Simulation summary

Q: What does DFT (r2SCAN) give for Cs3MgF5 (space group I4/mcm, No. 140)?
A: The energy separation between the two highest valence bands is 0.00 eV.